{"formula": "TaZn₇", "sg": "Fm3̄m", "case": "under uniaxial strain of -1.5% in the [111] direction", "xc": "DFT-r2SCAN", "cell length a [Å]": 7.779, "calculated density [g/cm³]": 9.014, "avg. NN distance r_NN [Å]": 2.733, "minimum distance from Ta to its nearest neighbors [Å]": 2.733, "longest Ta bond length in the first coordination shell [Å]": 2.768, "mean lateral strain ε_lat [%]": 0.421}
{"formula": "BaCoO2", "sg": "P4/nmm", "xc": "rigid-ion Morse (force field)", "remark": "not the ground state", "single-crystal elastic constant C11 [GPa]": 118.7, "single-crystal elastic constant C12 [GPa]": 129.4, "single-crystal elastic constant C13 [GPa]": 29.68, "single-crystal elastic constant C33 [GPa]": 163.7, "single-crystal elastic constant C44 [GPa]": 25.57}
{"formula": "Li₂MgCdP₂", "sg": "P4̄m2", "xc": "DFT-HSE06", "average volume per atom [Å³/atom]": 18}
{"formula": "CTe₂", "sg": "Pnma", "xc": "DD-r²SCANH", "theoretical minimum direct band gap [eV]": 2.249}